Computed values

[r²SCAN+rVV10] short-circuited TiN(111)/Al0.67Sc0.33N(0001)/TiN(111) capacitor with a wurtzite film and Ti-terminated electrodes, 8 cation planes thick, ordered alloy with zigzag chains of the rarer cation, rock-salt TiN strained to fit the film, single domain, with Y in place of all the outermost cations at its top interface, polarized toward the top interface, at the interface that the polarization points away from (remark: not checked against measurements; the electrode is strained by up to 5.6%; an interface reacted): areal density of contacts between nitrogen in the film and titanium in the electrode = 25.3 per nm², smallest interatomic separation between film-side N and electrode-side Ti = 2.24 Å, average N(film)–Ti(electrode) contact distance = 2.31 Å, areal density of contacts between aluminum in the film and titanium in the electrode = 14.5 per nm², smallest interatomic separation between film-side Al and electrode-side Ti = 2.63 Å, average Al(film)–Ti(electrode) contact distance = 2.86 Å
[harmonic transition-state theory on optB88-vdW//rev-vdW-DF2] the reaction Hf(N(CH3)2)2* + H* → Hf(N(CH3)2)* + HN(CH3)2* on Hf/N-terminated HfN(100) (remark: the same calculation in rev-vdW-DF2 missed its lab check on barriers; the saddle is only one stage's, and another may be higher; a much lower path may exist; DFT didn't follow the whole path): log10 of the forward reaction rate per site in s⁻¹ at unit coverages and 200 °C = -14.8, log10 of the forward reaction rate per site in s⁻¹ at unit coverages and 300 °C = -9.8, log10 of the forward reaction rate per site in s⁻¹ at unit coverages and 400 °C = -6.4, common logarithm of the rate constant of the back reaction in s⁻¹ per site, at 300 °C and unit coverages = 7.4
[DFT (r2SCAN)] one F atom replacing one O atom in amorphous In-Ga oxide (In:Ga atomic ratio 3:1) (remark: a learned potential made the glass; not checked against measurements; the sites that gave a value needn't be typical; some of the neutral vacancies are shallow in r2SCAN, and may ionise in a larger cell): standard deviation over sites of the Fermi level, counted upwards from the conduction band minimum, at which the ion takes two electrons and parts into a neutral O vacancy and a distant ion (charge +1) = 0.21 eV
[r²SCAN on HSE06 geometries] cubic BN, boron-on-nitrogen antisite, charge +1, spin 1/2, about Cs symmetry, nucleus: N with 4 B at 1.55 to 1.57 Å, 2.54 Å from the atom with the most spin, mean of 2 alike (remark: the ground state is unsure; in a test radical the isotropic part was over 25% off the all-electron value): isotropic ¹⁴N hfcc = 8.40 MHz, dipolar hyperfine coupling T of ¹⁴N (A∥ = A_iso + 2T) = 2.71 MHz
[PBEsol on r²SCAN geometries] added Pd atom in a-Si3N4, charge state 0, averaged over the lowest-energy site in each cell (remark: not checked against measurements; a learned potential made the glass; the guest binds to a flaw of the glass in some cells; the glass settled further in some cells): solution energy relative to bulk Pd = 1.05 eV, E_sol vs. isolated Pd atom = -3.40 eV
[HSE06-D3(BJ)//r²SCAN+rVV10] α-phase PdCl2(110), reaction Pd(PMe3)2* + 2 Cl* → Pd vacancy + PdCl2(PMe3)2(g) at a top Pd atom (originally bonded to 4 Cl), cell area 1.55 nm² (remark: not checked against measurements; a state may be metastable): etch product desorption energy = 3.58 eV
[HISS] O-site N with added F close to the a-Al2O3/a-InGaZnO4 interface, d_int = 6.5 Å (in a-InGaZnO4, from interface #1) (remark: one site in one model; includes a wider rearrangement of the stack; an unsure charge correction; its depth differs with its charge; not checked against measurements): binding energy with respect to atomic F (positive = exothermic binding), q = +6 → +6 = 5.13 eV, binding energy Eb referenced to an isolated F atom, positive for a bound state, for the Fermi level at the valence band maximum of amorphous InGaZnO4 = 2.29 eV
[rev-vdW-DF2//r²SCAN+rVV10] fluorinated (-111) facet of m-HfO2 carrying 18.3 F per square nanometre, ligand transfer F* + SiF2Cl2 → Cl* + SiF3Cl, which hands Cl to a top Hf atom (originally bonded to 5 F and 3 O), cell area 1.31 nm² (remark: r2SCAN+rVV10 missed its lab check on barriers; other bonds change too; the barrier may be largely the molecule's release from another site; the product has a lower form; the starting site has a lower form; the surface is metastable, as it has a lower form): overall barrier including desorption (largest rise from any state to a later one) = 1.10 eV
[DFT (r2SCAN)] amorphous In-Zn oxide (In:Zn = 2:1), O atom (bonded to 2 In and 1 Zn; 2.69 Å from the defect) at an O vacancy with one H 2.5 Å away (charge -1; as H on metal; the missing O was bonded to 4 In; the metals nearest to the vacant site are In at 1.6 Å, In at 1.9 Å, In at 2.4 Å, In at 2.6 Å and Zn at 3.6 Å) (remark: not checked against measurements; a learned potential made the glass; it may ionize in a larger cell; metals trap two of the electrons, and in HSE06 such forms are almost never as stable as charge +1; without the cell's charged background, about 0.2 eV higher per unit of positive charge; with the core hole its sign may differ): initial-state contribution to the O 1s binding energy shift from the average over O atoms in the defect-free film = -0.44 eV, O 1s binding energy shift in the initial-state approximation, relative to the same atom without the defect = -0.26 eV
[DFT (r2SCAN)] polar Pca2₁ phase of HfO2 with 3.12 cat.% Y and F on 1.56% of anion sites, stress-free, Hf31YO63F SQS supercell, one configuration: εr^S (static, mean) = 21.5, static dielectric constant along the long a axis at fixed strain = 19.0, clamped static relative permittivity along b = 23.3, static dielectric tensor component ε33 at fixed strain, with 3 along the polar axis c = 22.1
[ωB97X-D3(BJ)] reactant complex of the gas-phase silylation Ni(dmap)2 + SiH2Cl2 → Ni(SiHCl2)(dmap) + Hdmap, singlet; Hdmap: 1-dimethylamino-2-propanol, dmap: 1-dimethylamino-2-propoxide (remark: spin-contaminated): entropy with respect to the infinitely separated reactants (298 K, 1 bar) = -183.2 J/(mol K), bond length d_O–Si of the additional bond between the two reacting species = 1.90 Å, Mayer bond order of the additional O–Si bond between the two reactants = 0.53, Hirshfeld partial charge summed over the first reactant's atoms = 0.36 e
[HSE06+D3(BJ)] Se vacancy with added 2 H near the interface of amorphous Al2O3 on monolayer WSe2, 1.6 Å from interface 1, on the WSe2 monolayer side (remark: one site in one model): total spin magnetic moment (q = -3) = 1 μ_B, largest atomic Hirshfeld spin population, on W, charge state -3 = 0.59 μ_B
[transition-state theory on r²SCAN+rVV10] pristine Cu(111) surface, reaction CCTBA → CO* + C11H10Co2O5* (dissociative adsorption), surface supercell of 0.88 nm² (remark: this method missed its lab check on barriers): log10 of the surface reaction rate constant in s⁻¹, starting from the adsorbed state, at 100 °C = 9.8, log10 of the surface reaction rate constant in s⁻¹, starting from the adsorbed state, at 200 °C = 10.4, log10 of the surface reaction rate constant in s⁻¹, starting from the adsorbed state, at 300 °C = 10.8, log10 of the surface reaction rate constant in s⁻¹, starting from the adsorbed state, at 400 °C = 11.1
[RPBE + transition-state theory with a kT/h prefactor] near-interface O vacancy in HfO2/SiO2/strained Si0.5Ge0.5(001) (in-plane lattice constant of Si), 0.7 Å into the amorphous SiO2 from interface 1, the upper (001) face of Si0.5Ge0.5 against SiO2, total charge 0, reaction: Si-Si + H2O → Si-OH + H-Si (remark: one path at one site in one model; not checked against measurements): log10 of the forward rate constant (s⁻¹) from the ZPE-corrected barrier at 125 °C = 5.7, log10 of the forward rate constant (s⁻¹) from the ZPE-corrected barrier at 400 °C = 8.9, log10(k_rev/s⁻¹) with zero-point energy correction at 125 °C = -10.0, log10(k_rev/s⁻¹) with zero-point energy correction at 400 °C = -0.4
[LC-ωPBE-D3(BJ)/SMD//B3LYP-D4] formation of H2SO4 and SiF(OH)2(OCH2SiH3) from S(O)2(OH)(OOH) and SiF(OH)2(CH2SiH3) in aqueous solution, in pure water, 1 M undissociated molecules, continuum solvation only (remark: checked against only a few measurements): reaction Gibbs energy ΔrG at 25 °C = -321.9 kJ mol⁻¹
[DFT (r2SCAN)] gallium zinc oxide (amorphous, 1 Ga per 5 Zn), O atom (bonded to 4 Zn; 3.31 Å from the defect) at an O vacancy (charge 0; the missing O was bonded to 4 Zn; nearest metals Zn at 1.5 Å, Zn at 1.5 Å, Zn at 1.9 Å, Zn at 2.4 Å and Zn at 3.4 Å) (remark: such values missed their lab check; a learned potential made the glass): C_Q(¹⁷O) = 2.35 MHz, asymmetry ηQ of the quadrupole coupling tensor = 0.53
[r²SCAN+rVV10] one H2S molecule on a suspended 1H-MoS2 monolayer with a MoS₆ vacancy (one Mo plus its six S neighbours), dissociated and chemically bound to the sheet (remark: one such state, which may not be the lowest): maximum displacement d_max of any atom in the sheet = 0.25 Å, total magnetic moment μ_tot (spin contribution) = 2 μ_B, largest antiparallel local magnetic moment (magnitude, within the PAW sphere) = 0.37 μ_B, max. local moment magnitude (PAW sphere) = 0.62 μ_B
[DD-r²SCAN] diamond cubic Si in Fd-3m, substitutional tellurium next to substitutional selenium, lowest-energy configuration for each charge state: relaxation volume of the defect with charge 0 = 15.8 Å3, dE_f/dε for biaxial strain in the (001) plane, tension positive, q = 0 = -123 meV/%, minimum ∂E_form/∂ε over orientations, uniaxial tension along [110] with lateral relaxation, charge state 0 = -67 meV/%, strain sensitivity of the defect formation energy under [110] uniaxial tensile stress, signed maximum over orientations (q = 0) = -48 meV/%
[rev-vdW-DF2 on r²SCAN+rVV10 geometries] organosilicate glass (SiCOH) with CH3/Si = 1 (Si22C22O33H66 model), one Cl2 molecule, at the minimum-energy site of one simulation cell, centre 2.36 Å from the closest atom of the guest-free glass, closest contact Cl···H = 2.66 Å (remark: not checked against measurements; the glass is a bond-switching model; for the intact gas, which may also react with the glass): gas insertion energy E_ins (w.r.t. the free gas, negative for binding) = -0.49 eV
[DD-PBE0 on HSE06 geometries] zircon-type HfSiO4, phosphorus replacing silicon next to aluminum replacing silicon, charge -1, spin 1/2, about C1 symmetry, nucleus: P with 4 O at 1.60 to 1.69 Å, part of the defect and with the most spin (remark: this charge is never the stable one; the isotropic part lacks core polarization): isotropic ³¹P hyperfine coupling constant = 2948 MHz, anisotropic part of the ³¹P hyperfine tensor, (A∥ − a_iso)/2 = 132 MHz
[TASK] an O vacancy near the interface of amorphous SiO2 on monolayer MoS2, 3.5 Å into the amorphous SiO2 from interface 2, at a site bonded to 2 Si (remark: one site in one model; includes a wider rearrangement of the stack; not converged with the cell's size; the same calculation in HSE06 missed its lab check): defect effective U parameter centered on charge state +1 = -0.82 eV
[DFT (r2SCAN)] Mg migration along the Ti-terminated Cu(111)/TiN(111) coincidence interface, 4:3 lattice match, 30° rotation, strains of -2.4% and -2.4% in TiN (remark: this method missed its lab check; an idealized interface): total activation energy for diffusion along [-101] = 1.47 eV, total activation energy for diffusion along [1-21] = 1.47 eV, activation energy in the easiest direction minus the bulk value = -0.32 eV, lowest grain-boundary diffusion activation energy relative to bulk, including the segregation energy = -0.33 eV
[HSE06-D3(BJ)//r²SCAN+rVV10] clean (110) face of GeO2 in the tetragonal rutile structure, etch step CH3Cl(g) → CH3 (on 1 O) + Cl (on 1 Ge) (CH3Cl breaking its C-Cl bond), in-plane cell area of 1.07 nm² (remark: not checked against measurements; sensitive to the slab's thickness): adsorption energy ΔE_ads of the unreacted species (more negative = more strongly bound) = -0.78 eV, E(product) − E(separated reactants) = -1.61 eV
[r²SCAN+rVV10] WO3 with an amorphous structure, one Ar atom, saddle point at a single cell's diffusion bottleneck, whose center is 2.71 Å from the closest atom of the guest-free glass, closest contact d(Ar–O) = 2.97 Å (remark: a learned potential made the glass; its cells are open ones, with large voids; a lower path may be missing; the top is approximate, as no saddle converged): highest harmonic eigenfrequency of the guest with the glass immobilised = 110 1/cm, 2nd highest harmonic normal-mode frequency of the gas species with the glass network fixed = 40 1/cm
[r²SCAN+rVV10] hydroxylated α-Al2O3(0001), with 15.3 bridging OH per nm², reaction O-H* + O-Sn(OH)3* → (O)2Sn(OH)2* + H2O (condensation; following O-H* + SnCl4 → O-SnCl3* + HCl and then O-SnCl3* + H2O → O-SnCl2(OH)* + HCl and then O-SnCl2(OH)* + H2O → O-SnCl(OH)2* + HCl and then O-SnCl(OH)2* + H2O → O-Sn(OH)3* + HCl; the grafted Sn is bonded to one O and two OH of the surface), 1.37 nm² cell: E_HOMO (slab, vs. vacuum, before reaction) = -5.94 eV, position of the initial slab's lowest empty electronic state relative to E_vac = -1.13 eV, change in the slab's outward dipole per supercell on going from the initial surface to the saddle point = -0.01 e Å
[DFT (PBEsol)] Q³ α-cristobalite SiO2(101) surface (4.9 SiOH nm⁻²), band of the rock of CH3 bonded to Si (the highest in wavenumber of 3 such; 3 modes per cell) at the reacting site before the step O-SiMe3* + Al2Me6 → O-Al2Me5* + SiMe4 (earlier: SiMe3(NMe2) binds at O-H and loses NMe2 as HNMe2), simulation cell of 1.6 nm² (remark: such values missed their lab check in r2SCAN+rVV10): harmonic freq. (intensity-weighted avg.) = 832 1/cm
[RPBE] Hf transport along the (11-22)/[1-100] symmetric tilt grain boundary in hexagonal close-packed Ru (remark: the same calculation in r2SCAN missed its lab check): total activation energy for diffusion along [1-100] = 3.95 eV, total activation energy for diffusion along [11-2-3] = 3.45 eV, activation energy in the easiest direction minus the bulk value = -1.06 eV, lowest grain-boundary diffusion activation energy relative to bulk, including the segregation energy = -1.58 eV
[r²SCAN+rVV10] rocksalt-structured Al0.75Sc0.25N with 4.17% of its cation sites taken by Mg and 4.17% by Si, stress-free, Al32Sc12Si2Mg2N48 SQS supercell, one configuration: effective number of nearest neighbors of Al = 5.9, mean Al bond length = 2.054 Å, effective number of nearest neighbors of Sc = 5.9, mean Sc bond length = 2.154 Å, effective number of nearest neighbors of Mg = 5.9, mean Mg bond length = 2.152 Å
[DFT (r2SCAN)] an O vacancy holding one H in amorphous In-Ga-Sn oxide (In:Ga:Sn = 1:1:1), charge +1, with H bonded to Sn at 1.93 Å, In at 1.97 Å, and 2.62 Å from the nearest O (remark: a learned potential made the glass; this method's wavenumbers just missed their lab check): frequency of the highest harmonic H mode = 1306 1/cm, Bader atomic charge of H = -0.44 e
[LDA on r²SCAN+rVV10 geometries] free-standing (001) slab of polar orthorhombic (Pca21) ZrO2 with 6 cation layers, polar axis c, 1×2 cell, with 2 × (OH⁻ added on the positive face and H⁺ added on the negative face), doped with 1 La for Zr and 1 interstitial H per 53 Å² cell, dopants in the middle layers (remark: not checked against measurements; includes a rearrangement of a face): solution energy relative to hexagonal La2O3, H2O and monoclinic ZrO2 = -0.617 eV per La
[ωB97X-D3(BJ)] reactant complex of the gas-phase protolysis Co(tmeda)Cl2 + HN(CH3)2 → Co(N(CH3)2)(tmeda)Cl + HCl, quartet; tmeda: tetramethylethylenediamine: hydrogen–chlorine distance for the bond that the reaction forms = 2.61 Å, Mayer bond order for the hydrogen–chlorine bond established in the course of the reaction = 0.05
[HSE06 on r²SCAN geometries] amorphous In-Zn oxide (In:Zn = 5:1), O atom (bonded to 4 In; 2.88 Å from the defect) at an O vacancy holding two H (charge 0; as two H on metals; the missing O was bonded to 3 In; nearest metals In at 2.0 Å, In at 2.1 Å, In at 2.2 Å, In at 3.3 Å and Zn at 3.3 Å) (remark: such values missed their lab check; a learned potential made the glass): C_Q(¹⁷O) = -3.37 MHz